DFT results

LaRu2Al [R-3m] was studied in r²SCAN, where its formation energy equals -0.38 eV per atom.
Within vdW-DF-cx, KTl3F4 [#99] is found to have a formation energy of -1.97 eV per atom.